Simulation summary

Cu3Mg3(AsO4)4 [P21/c] by r2SCAN -> effective hole mass parallel to b 2.4 mₑ
Rb3KMg2Sn2 [Pm, monoclinic] by r2SCAN -> m*h (6° off [10−1]) 0.75 mₑ, effective hole mass parallel to b 1.5 mₑ, m*h (7° off [101]) 4.1 mₑ
strontium zirconium trioxide [C2/m, monoclinic] by r2SCAN -> hole effective mass at 6 degrees from the crystallographic c direction 2.3 mₑ, hole eff. mass (6° from bc-plane normal) 7.4 mₑ, effective hole mass parallel to b 9.1 mₑ
FeBrCl [Cmc21, orthorhombic] by r2SCAN+U+rVV10 -> effective hole mass parallel to b 2.3 mₑ, m*h,a 6.8 mₑ
U(PO4)Cl [Cmcm, orthorhombic] by r2SCAN+U -> m*h,a 5.2 mₑ, hole effective mass along [001] 7.8 mₑ, effective hole mass parallel to b 11 mₑ
SrMnGe2O6 [C2/c] by r2SCAN+U -> hole effective mass along [001] 5.6 mₑ
C16H12N2O2 [P21/c, monoclinic] by r2SCAN+rVV10 -> effective hole mass parallel to b 1.7 mₑ, hole effective mass at 11 degrees from the crystallographic c direction 7.6 mₑ, hole eff. mass (11° from bc-plane normal) 13 mₑ
NaFe2Mo3O12 [P-1, triclinic] by r2SCAN+U -> effective hole mass parallel to b 35 mₑ
CuMg14AlO16 [Pmmm, orthorhombic] by r2SCAN -> m*h,a 1.4 mₑ
monoclinic Na3Fe2(PO4)3 [C2/c, monoclinic] by r2SCAN+U -> effective hole mass parallel to b 1.9 mₑ, mh at 9° to [100] 2.1 mₑ, hole effective mass at 9° from the normal to the ab plane 11 mₑ
Pr5As2O10Cl [C2/m, monoclinic] by r2SCAN -> hole effective mass along [001] 2.9 mₑ, hole effective mass perpendicular to the bc plane 7.4 mₑ, effective hole mass parallel to b 7.8 mₑ
CdP6N12H4 [Cmce] by r2SCAN -> hole effective mass along [001] 2.7 mₑ, m*h,a 3.1 mₑ, effective hole mass parallel to b 6.5 mₑ
gibbsite (ATH) by r2SCAN+rVV10 -> hole eff. mass (13° from bc-plane normal) 11 mₑ, effective hole mass parallel to b 12 mₑ, hole effective mass at 13 degrees from the crystallographic c direction 14 mₑ
gamma-K5YbMo4O16 by r2SCAN -> hole eff. mass (16° from bc-plane normal) 34 mₑ
CaVBr4 [C2/m, monoclinic] by r2SCAN+U+rVV10 -> effective hole mass parallel to b 3.5 mₑ, hole effective mass at 30° from the normal to the ab plane 5.6 mₑ
BaFe2Se4 [I4/m, tetragonal] by r2SCAN -> hole effective mass in the ab plane 3.9 mₑ, hole effective mass along [001] 0.65 mₑ
FrPaBr6 [R-3m, rhombohedral] by r2SCAN+rVV10 -> hole effective mass in the ab plane 2.3 mₑ, hole effective mass along [001] 1.9 mₑ
LiScCl4 [P2/m, monoclinic] by r2SCAN+rVV10 -> hole effective mass at 4° from the normal to the ab plane 1.1 mₑ, effective hole mass parallel to b 3.0 mₑ, mh at 4° to [100] 6.1 mₑ
Cs5AgBr4 [I4/mmm, tetragonal] by r2SCAN+rVV10 -> hole effective mass in the ab plane 0.49 mₑ
ZnTiNb2O8 [P2, monoclinic] by r2SCAN -> effective hole mass parallel to b 2.3 mₑ, m*h (∥ [101]) 2.5 mₑ, m*h (4° off [10−1]) 9.1 mₑ
Fr5TlF6 [C2/m, monoclinic] by r2SCAN -> m*h (5° off [10−1]) 3.4 mₑ, m*h (5° off [101]) 22 mₑ, effective hole mass parallel to b 23 mₑ
Sr2EuPaO6 [C2/m, monoclinic] by r2SCAN -> m*h (8° off [10−1]) 2.1 mₑ, effective hole mass parallel to b 2.2 mₑ, m*h (27° off [101]) 3.7 mₑ
FeGa2Se3S [P1, triclinic] by r2SCAN -> mh at 2° to [100] 1.9 mₑ, mh* (9° from b) 39 mₑ
KSm(SO4)2 [P-1] by r2SCAN -> mh* (3° from b) 3.9 mₑ, m*h (13° off [101]) 18 mₑ
sodium tetrathiotantalate [Fdd2, orthorhombic] by r2SCAN -> hole effective mass along [001] 9.6 mₑ, effective hole mass parallel to b 15 mₑ, m*h,a 28 mₑ
Ho3SbO3 [C2/m, monoclinic] by r2SCAN -> effective hole mass parallel to b 0.11 mₑ, m*h (11° off [101]) 2.1 mₑ, m*h (3° off [10−1]) 7.0 mₑ
potassium hexafluoroniobate(V) [P42/mcm, tetragonal] by r2SCAN -> hole effective mass in the ab plane 16 mₑ, hole effective mass along [001] 8.7 mₑ
TlAuPuSe3 [Cmcm, orthorhombic] by r2SCAN+rVV10 -> m*h,a 1.2 mₑ, effective hole mass parallel to b 1.3 mₑ, hole effective mass along [001] 2.2 mₑ
Ba2AuInO4 [P4/mmm, tetragonal] by r2SCAN -> hole effective mass in the ab plane 0.64 mₑ
ZnAlBS4 [I-4, tetragonal] by r2SCAN -> hole effective mass in the ab plane 1.3 mₑ, hole effective mass along [001] 2.0 mₑ
W2O2(PO4)(P2O7) [P-1, triclinic] by r2SCAN+U -> m*h,a 2.7 mₑ
Mn2TeS6 [C2/m] by r2SCAN+rVV10 -> hole effective mass at 2° from the normal to the ab plane 0.60 mₑ, effective hole mass parallel to b 1.7 mₑ, mh at 2° to [100] 3.0 mₑ